Calculated properties

formula; case; theory; remark; energy of the transition state relative to the gas-phase reactant [eV]
Si2H6* → SiH3SiH2* + H* on Br-precovered, Si-terminated tetragonal MoSi2(112) (6.5 Br/nm²); supercell area of 1.24 nm²; rev-vdW-DF2; "this method missed its lab check on clean surfaces' barriers; the layer has a lower arrangement that the search missed; the surface itself rearranges"; 0.56
elementary step CH3OH* ⟶ CH2OH* + H* on a Ru(0001) surface precovered with 1,5-cyclooctadiene at 1.3 nm⁻²; 1.59 nm² cell, cod: 1,5-cyclooctadiene; optB88-vdW//rev-vdW-DF2; "the same calculation in rev-vdW-DF2 missed its lab check on clean surfaces' barriers; any barrier to entering the layer is left out"; 0.28
reaction Ir(EtCp)(chd)* → Ir(EtCp)* + chd* on Ir(211) precovered with 7.7 CO per nm²; 1.82 nm² cell, chd: 1,3-cyclohexadiene; r²SCAN+rVV10//rev-vdW-DF2; "the same calculation in rev-vdW-DF2 missed its lab check on clean surfaces' barriers; the barrier may be far too high, as the path may not begin at the reactant's lowest pose; the saddle has no imaginary mode on a rigid slab"; -1.45
the reaction Mo((CH3)3CN)2(N(CH3)2)2* → Mo((CH3)3CN)2(CH3NCH2)(N(CH3)2)* + H* on Mo(110) precovered with 4.6 CN per nm²; 1.75 nm² cell; RPBE//rev-vdW-DF2; "the surface itself rearranges; the layer rearranges into a higher form than its reference, and a lower one may exist"; 3.22
reaction Rh(acac)(cod)* → Rh(CH3C(O)CHC(CH2)O)(cod)* + H* on Rh(111) precovered with 5.7 CO per nm²; 1.57 nm² cell, acac: acetylacetonate, cod: 1,5-cyclooctadiene; RPBE//rev-vdW-DF2; any barrier to entering the layer is left out; 1.84
the reaction SiH3CH3* → CH3* + SiH3* on Si-terminated MnP-type RhSi(011) (axes b < a < c) precovered with 10.1 F per nm²; 1.58 nm² cell; RPBE//rev-vdW-DF2; "the layer has a lower arrangement that the search missed; the saddle has no imaginary mode on a rigid slab; the surface itself rearranges; counts from the reactant's rearranged layer; the top may be too high, as its layer is in a higher form than the reactant's; may include a further rebuilding of the surface"; 2.09